With HSE06, we obtain for an O vacancy in the interfacial region between Al₂O₃ and the As-terminated GaAs(001) substrate (located 1.8 Å into the amorphous Al₂O₃ film from interface 1, the upper As-terminated (001) GaAs surface, bonded to 3 Al atoms) (remark: one site in one model; this method missed its lab check) an isotropic Al-27 hyperfine coupling of the atom with the most spin (charge state -1) of 548.9 MHz. Calculations on V_O with added H near the a-Al₂O₃/a-SiO₂ interface (2.1 angstroms inside the Al₂O₃ (amorphous) from interface 1) with HSE06 (remark: one site in one model; the passivant doesn't stay bonded at the defect; its depth differs with its charge; this method missed its lab check) yield an isotropic Al-27 hyperfine coupling of the atom with the most spin (charge state +2) of 268.5 MHz.